clean C54-TiSi2(001) surface, reaction Ru(acac)2(CO)2 → Ru(acac)2(CO)* + CO* (with further changes of bonds; Ru(acac)2(CO)2 = bis(acetylacetonato)dicarbonylruthenium), in-plane cell area 1.57 nm² by RPBE//r2SCAN+rVV10 (remark: r2SCAN+rVV10 missed its lab check on barriers; a lower path may exist; a lower, reacted state exists; includes a rearrangement of the surface; the adsorbed molecule has a nearly broken bond; the slab has a lower form) -> activation barrier relative to the adsorbed state 1.96 eV
pristine W(110), tricarbonyl(trimethylenemethane)ruthenium adsorbed on a full inhibitor layer of butylphosphonic acid (bound by BuPO3H2 → PC4H10O3* + ½ H2; 5.4 per nm²), in-plane cell area 1.48 nm², pressure of the gas 10 Pa by transition-state theory on r2SCAN+rVV10 (remark: not checked against measurements; with estimated vibrations) -> log10(equilibrium coverage) of the molecularly adsorbed species at 250 °C, as a fraction of sites and with reactions neglected -9.8
tantalum nitride (space group P-6m2), interstitial F diffusion by PBEsol on rescaled r2SCAN geometries (remark: not checked against measurements; a lower path may have been missed) -> migration energy for three-dimensional diffusion excluding zero-point energy 4.40 eV, ZPE-corrected 3D migration barrier (ZPE from r2SCAN) 4.36 eV
GaN (space group P63mc) doped with 1.2×10²¹ cm⁻³ Se (2.78% of the N sublattice), regularly spaced neutral dopants, constrained to the pristine r2SCAN cell, no SO coupling by LAK on r2SCAN geometries (remark: not checked against measurements) -> free-electron-to-donor ratio n/N_D 1
indium gallium zinc oxide (space group R3m), N at an interstitial site (N_{i}) by DD-RSH-CAM -> nearest-neighbour distance d_NN of N (neighbour: O), charge +3 1.21 angstrom, nearest-neighbour distance d_NN of N (neighbour: O), charge +2 1.31 angstrom, nearest-neighbour distance d_NN of N (neighbour: O), charge +1 1.23 angstrom, nearest-neighbour distance d_NN of N (neighbour: O), charge 0 1.32 angstrom
gas-phase bond fission of COI2 yielding CI2 + O by ωB97M-V//ωB97X-D3(BJ) (remark: not checked against measurements) -> bond cleavage energy at 0 K 7.42 eV
amorphous In-Ga mixed oxide with a molar In-to-Ga ratio of 1:5, O atom (bonded to 2 In and 2 Ga at 1.94 to 2.41 Å), no defects, quench #1 by HSE06 on r2SCAN geometries (remark: such values missed their lab check; a learned potential made the glass) -> ¹⁷O quadrupolar coupling constant C_Q -1.64 MHz
surface reaction CH2CCHCCH* + O* ⟶ CHCCHCCH* + OH* on the Mo(110) slab by rev-vdW-DF2 -> breaking C-H bond distance at the TS 1.52 angstrom, H–O distance in the transition state, forming bond 1.23 angstrom, rigid-slab imaginary frequency at the first-order saddle point, given as a positive number 1447 1/cm, Bader charge on the adsorbate in the transition state (net) -3.08 e, zero-point energy contribution to the forward activation barrier -0.15 eV
α-cristobalite SiO2(101) surface with 4.9 Si-CH3 groups per nm², surface Si atom (bonded to 3 O, and to O of the adsorbate; 2.3 Å below the adsorbate-free surface's top heavy atom) beside reacted O2 (turned into CH3O2 (with CH3 from the slab, on Si)), coverage 0.61 × 10¹⁴ cm⁻² by HSE06 ΔSCF on r2SCAN+rVV10 geometries (remark: its lab check passed, but had no case like this; other products may be lower) -> Si 2p3/2 binding energy (referenced to the vacuum level of the adsorbate-free surface, calibrated to one measured line) 107.64 eV, Si 2p3/2 chemical shift referenced to the substrate's own Si 2p3/2 line 0.18 eV
polar orthorhombic (Pca21) HfO2 with 75% Zr on the cation sites, the dopants filling adjacent cation planes in turn, normal to the a axis, fully relaxed Zr24Hf8O64 supercell by r2SCAN+rVV10 -> mean atomic charge of Zr from Bader analysis 2.69 e, mean atomic charge of Hf from Bader analysis 2.73 e, mean atomic charge of O from Bader analysis -1.35 e
Ca_Al at the 180° domain wall parallel to (21-30) in hexagonal wurtzite AlN, stepped IDB* (a kink each 2½ cells), propagating through movement of those kinks, net defect charge -1, one defect in each 82 Å² of wall by r2SCAN on r2SCAN+rVV10 geometries (remark: not checked against measurements; uncorrected for its images' field, which can attract the wall) -> activation energy for the domain wall to step through the defect (easier direction) 0.821 eV, harder-direction activation barrier for a domain-wall step across the defect 0.856 eV, ΔE_barrier for the DW to pass the defect, overall, easier direction 1.300 eV, overall energy barrier for the domain wall to pass the defect, harder direction 1.338 eV
isolated neutral Be–Na atom pair, lowest electronic state found, relative to the separated-atom limit by scalar-relativistic ωB97M-V (remark: not checked against measurements) -> energy relative to the separated atoms at R = 0.6 Å 91.76 eV, energy relative to the separated atoms at R = 0.7 Å 54.86 eV, energy relative to the separated atoms at R = 0.8 Å 34.29 eV, energy relative to the separated atoms at R = 0.9 Å 22.64 eV, energy relative to the separated atoms at R = 1 Å 15.82 eV, energy relative to the separated atoms at R = 1.1 Å 11.65 eV
the second transition state in the aqueous cleavage of the Hf-O bond of Hf(OH)3-OAl(OH)2(H2O) (a cluster model of doped or mixed HfO2) by HCl, 3 further explicit waters, etchant at 1 mol/L, its parts already together, a path on which the metal first binds the new group; at this point: Hf-O breaks by B3LYP-D4/C-PCM -> d(Hf–O) for the bond to the leaving group 2.967 angstrom, absolute value of the imaginary frequency 101 1/cm
Si(100)-(2×1), with one H on each dimer atom, etch step (*Si)SiBr3 → *SiBr + SiBr2(g) (SiBr2 leaving; once the site has reacted with 2 HBr), 1.18 nm² cell by HSE06-D3(BJ)//r2SCAN+rVV10 (remark: r2SCAN+rVV10 missed its lab check on desorption; may include the relief of strain in an etched pit) -> ΔE_rxn (to separated products) 1.96 eV, E_des of the gaseous product 0.60 eV
amorphous In-Ga mixed oxide with a molar In-to-Ga ratio of 1:2, O atom (bonded to 2 In and 1 Ga; 3.94 Å from the defect) at interstitial H (charge +1; as a hydroxyl; nearest metals Ga at 2.3 Å, In at 2.5 Å, In at 2.5 Å, Ga at 2.7 Å and Ga at 2.9 Å) by r²SCAN (remark: such values missed their lab check; a learned potential made the glass) -> ¹⁷O quadrupolar coupling constant C_Q 4.48 MHz, EFG asymmetry parameter η 0.39
an isolated pair of neutral Y and Hf atoms, lowest electronic state found, relative to the separate atoms by scalar-relativistic PBE0 (remark: not checked against measurements; lacks spin-orbit coupling, which matters here) -> energy relative to the separated atoms at R = 1.1 Å 139.9 eV, energy relative to the separated atoms at R = 1.2 Å 90.03 eV, energy relative to the separated atoms at R = 1.3 Å 58.36 eV, energy relative to the separated atoms at R = 1.4 Å 37.80 eV, energy relative to the separated atoms at R = 1.5 Å 24.14 eV, energy relative to the separated atoms at R = 1.6 Å 15.13 eV